Simulation summary

N$_{2}$H$_{4}$ adsorbed on the clean Ti(0001) surface, molecularly adsorbed at 0.84 per nm² / r2SCAN+rVV10 (remark: the slab's magnetism is unchecked; the slab's magnetism is probably much exaggerated; at best metastable, as a reacted form is lower in r2SCAN+rVV10) / shortest bond from adsorbate N to surface Ti: 2.30 Å / largest change in N-N bond length on adsorption: 0.018 Å / largest change in N-H bond length on adsorption: 0.011 Å